Compound  Symmetry  Case  Theory  Remark  Result
SnZrHf2S8  No. 12  -  r²SCAN+rVV10  doubtful: the gap is so narrow that the bands may be inverted  electron band mass 0.21 mₑ
TiPtAu  P4/nmm  (100) surface, 10.1 Å film  TM  doubtful: it includes the strain energy of another functional's geometry  E_surf 2.56 J/m^2